First-principles data

crystal & symmetry & method & heat of formation [eV per atom] \\
\hline
Na24Er7YBr48 & P-1 & r²SCAN+rVV10 & -1.92 \\